Simulation summary

Task: estimate the HISS result for C on O's site with added H near the interface of amorphous SiO2 on amorphous InGaZnO4 (model 2) (3.4 Å into the amorphous InGaZnO4 from interface 2) (remark: one site in one model; the defect moves or rebonds away from this site; an unsure charge correction; its depth differs with its charge; the passivant doesn't stay bonded at the defect; includes a wider rearrangement of the stack; not checked against measurements).
Answer: E_b(H) at constant q = +5 (vs. free H atom, E_b > 0 means bound) 3.70 eV

Task: estimate the binary-encounter-Bethe (BEB) theory on G0W0 levels//ωB97X-D3(BJ) result for gaseous SnH3(NHMe) (name: trihydrido(methylamido)tin) (remark: not checked against measurements).
Answer: 70 eV total electron ionisation (EI) cross-section 11.0 Å², 100 eV total electron ionisation (EI) cross-section 10.5 Å², 200 eV total electron ionisation (EI) cross-section 8.00 Å², 500 eV total electron ionisation (EI) cross-section 4.56 Å² and 1000 eV total electron ionisation (EI) cross-section 2.73 Å²

Q: What does rev-vdW-DF2 give for HCOOH adsorbed on CO-precovered Ru(10-15) with 8.9 CO per nm² (surface cell area 1.35 nm²) (remark: this method missed its lab check on clean surfaces; the layer rearranges into a higher form than its reference, and a lower one may exist; an adsorbed state may be short-lived; the search may have missed a lower arrangement of the layer)?
A: The adsorption energy relative to that on the clean surface (positive = destabilized) is 0.38 eV.

Q: What does LAK on r2SCAN geometries give for an O atom (bonded to 3 Ga; 2.63 Å from the defect) at an O vacancy holding one H (charge -1; as H on metal; the missing O was bonded to 1 In and 2 Ga; nearest metals Ga at 1.8 Å, In at 2.1 Å, Ga at 2.1 Å, Ga at 3.4 Å and Ga at 3.6 Å) in amorphous In-Ga oxide (In:Ga = 1:5) (remark: such values missed their lab check; a learned potential made the glass; metals trap two of the electrons, and in HSE06 such forms are almost never as stable as charge +1)?
A: The ¹⁷O QCC (C_Q) is 4.21 MHz.

Task: estimate the r2SCAN result for an O atom (bonded to 4 In; 3.19 Å from the defect) at an O vacancy (charge 0; the missing O was bonded to 3 In; nearest metals In at 1.6 Å, In at 2.2 Å, In at 2.6 Å, In at 2.8 Å and Ga at 3.0 Å) in amorphous InGaO_x (In/Ga = 3/1) (remark: not checked against measurements; a learned potential made the glass; with the core hole its sign may differ).
Answer: initial-state contribution to the O 1s binding energy shift from the average over O atoms in the defect-free film 0.28 eV and initial-state oxygen 1s core-electron binding energy minus that of the same atom without the defect 0.22 eV

Task: estimate the RPBE//rev-vdW-DF2 result for the reaction SiH2N(CH3)2* → N(CH3)2* + SiH2* on Si/Ti-terminated Ti5Si3(0001) (remark: the program warned about an electronic state).
Answer: intrinsic activation energy of the surface step, from the adsorbed reactant 1.19 eV

Q: What does PBEsol give for a (100) superlattice of anatase TiO2 and SnO2 (3 and 1 cation planes in turn, stress-free, space group Pmma, the ideal anatase cell's axes, single domain at 0 K and fixed strain) (remark: the same calculation in r2SCAN+rVV10 missed its lab check)?
A: The cross-plane relative permittivity ε_r between applied fields of ±1 MV/cm is 60.4, the change in cross-plane polarization from 0 to 1 MV/cm is 5.26 μC cm⁻² and the energy storage density at 1 MV/cm perpendicular to the layers is 2.55 J/cm³.

Task: estimate the r2SCAN ΔSCF result for a vacancy–H defect pair (v_Te–Hᵢ) in sphalerite-type cadmium(II) telluride (charge -1, atom: Te with 4 Cd at 2.82 to 3.25 Å, 4.3 Å from the defect) (remark: such values missed their lab check, which had only other elements).
Answer: change in tellurium 3d binding energy from its perfect-crystal value -0.35 eV, initial-state Te 3d binding-energy shift with respect to the pristine crystal -0.30 eV and final-state contribution to the Te 3d core-level shift relative to the perfect crystal -0.05 eV

Task: estimate the HSE06 result for Sc on Zr's site in monoclinic ZrO2 (P21/c) (in its lowest form at each charge) (remark: not checked against measurements).
Answer: ΔE^f (q = -1, E_F = E_v, hydrostatic, ΔV/V_0 = -1.5%) 6 meV, ΔE^f (q = -1, E_F = E_v, hydrostatic, ΔV/V_0 = +1.5%) 9 meV, formation energy at -2% (001) biaxial strain relative to the unstrained crystal, charge state -1, Fermi level at the valence band maximum 107 meV, formation energy at +2% (001) biaxial strain relative to the unstrained crystal, charge state -1, Fermi level at the valence band maximum -54 meV, change in defect formation energy at -1% strain under uniaxial stress along [100], charge state -1, Fermi level at the VBM 37 meV and change in defect formation energy at +1% strain under uniaxial stress along [100], charge state -1, Fermi level at the VBM -35 meV

Task: estimate the transition-state theory on r2SCAN+rVV10 result for the reaction Zn-O + H2 → Zn-H + H-O of one molecule with one Zn-O bond in amorphous InGaZnO4 (at one 1.99 Å bond picked for a low product, with the attacked Zn bonded to 4 O, and the leaving O to 1 Ga, 1 Zn and 1 In at angles of 100° and 116° to the bond) (remark: not checked against measurements; a learned potential made the glass; other bonds change too; may be several orders of magnitude too high; the search is unsure in glasses with a metal; reducing the cations instead may be far more favourable; includes a lasting rearrangement of the glass; no tunnelling or back reaction).
Answer: common logarithm of the rate per bond in s⁻¹ at sorption equilibrium with 1 bar of gas at 25 °C -15.6

Task: estimate the rev-vdW-DF2//r2SCAN+rVV10 result for the reaction O(g) → O(surface) on 4H-SiC(000-1) with one H per top C atom, after an uptake of 2.0 O nm⁻² (0.98 nm² surface cell) (remark: r2SCAN+rVV10 missed its lab check on metals; a rebuilt layer, which a real surface needn't reach; on the hexagonally stacked one of this polytype's two terraces).
Answer: mean energy of reaction for building up this coverage from zero -5.20 eV

Q: What does optB88-vdW//rev-vdW-DF2 give for *CH₃CHCH₂ → *CH₂CHCH₂ + *H on Ni₂Al₃(10-11) (Al-terminated) (remark: not checked against measurements)?
A: The reaction energy E_rxn, non-interacting separate adsorbates is -0.14 eV.